DFT results

Compound  Symmetry  System  Functional  Remark  Result
Ge  Fd3̄m  in biaxial tension in (100), equal strains in the plane, free along its normal  PBEsol  not checked against measurements  theoretical strength σth under biaxial loading (first maximum of true stress vs. strain) 8.37 GPa; biaxial engineering strain at peak stress 15.3 %
a-InGaZnO₄ (low density, 5.53 g/cc)  -  O atom (bonded to 1 In, 2 Ga and 1 Zn at 1.89 to 2.21 Å), defect-free, quenched sample 1  LAK on r²SCAN geometries  such values missed their lab check; a learned potential made the glass  ¹⁷O QCC (C_Q) 2.01 MHz
clean TiN(100)  -  phenol adsorbed, 1.16 nm² cell  r²SCAN+rVV10  -  Δμ per cell on adsorption (positive for positive end outward) 0.10 e Å; adsorption-induced change in work function, ΔW -0.17 eV; zero-point energy (ZPE) contribution to the adsorption energy 0.01 eV; molar entropy of adsorption (harmonic) at 250 °C and 1 bar -175 J/(mol K)
InGaZnO4 (R3m) with Sc on 25% of the Ga sites (3.1×10²¹ cm⁻³)  -  crystal with Ga and Zn in separate layers, periodic array of neutral dopants, at the undoped r2SCAN lattice, no spin-orbit coupling  LAK on r²SCAN geometries  not checked against measurements  v_doped/v_undoped (conduction band velocity, supercell folding corrected, at the filling level for one electron per dopant) 1.02; retained spectral weight (unfolded conduction band, at the level for 1 electron/dopant) 92 %; proportion of conduction-band wavefunction weight on Sc sites at EF assuming one electron per dopant 1.4 %; percentage contribution of the replaced atom to the undoped conduction band, at the level it would fill to if each dopant gave one electron 4.5 %
amorphous Si₃N₄ functionalized with NH₂ (4.3/nm²) and NH (4.3/nm²)  -  etch step (*N)2(*NH)SiF + HF(g) → (*N)2SiF2 + *NH2 (HF breaking the Si-N back bond (to *NH), with a neighbouring group of the surface as the proton's relay), at the Si that starts bonded to F at 1.61, N at 1.70, N at 1.78 and N at 1.82 Å, whose 1.70 Å bond breaks, 1.16 nm² cell  RPBE//r²SCAN+rVV10  not checked against measurements; one patch of a glass that a learned potential made; one site of one small amorphous model; the surface is metastable, as it has a lower form  E_ads of the reactant (negative if bound) -0.33 eV
B1 TiC  -  Cu_Ti center  PBEsol  not checked against measurements  formation energy change ΔE_form for a -1.5% hydrostatic change in cell volume -24 meV; formation energy change ΔE_form for a +1.5% hydrostatic change in cell volume 19 meV; formation energy relative to the unstrained crystal at -2% biaxial strain in the (001) plane -116 meV; formation energy relative to the unstrained crystal at +2% biaxial strain in the (001) plane -21 meV; formation energy relative to the unstrained crystal at -1% strain under [100] uniaxial stress -20 meV; formation energy relative to the unstrained crystal at +1% strain under [100] uniaxial stress -3 meV
Mo/Ta(4 ML)/Mo heterostructure with all layers bcc (110)  -  listed from the bottom up, strained by up to 3.1%, close-packed rows parallel  RPBE  the same calculation in r2SCAN missed its lab check; an idealized interface  thermodynamic work of adhesion, Ta/upper Mo interface 5.23 J/m2
Al(CH3CH(CH2)CH3)2(dmap) adsorbed on Al-terminated θ-CuAl2(001)  -  dmap: 1-dimethylamino-2-propoxide  optB88-vdW//rev-vdW-DF2  the same calculation in rev-vdW-DF2 missed its lab check  E_ads (negative if bound) -1.97 eV; formation energy relative to Al(s), CH₄(g), H₂O(g), NH₃(g) and H₂(g) 5.76 eV